First-principles data

## tetragonal rutile SnO₂, Mg-for-Sn substitution (MgSn), 1 out of 8
LAK results
remark: doubtful: it includes the strain energy of another functional's geometry
substitution energy: 2.61 eV

## Nb₃S₅ (P1, triclinic), Ta-for-Nb substitution (TaNb) (site 3 of 6), 1 out of 12
HISS results
calculated E_gap (HOMO-LUMO): 0.024 eV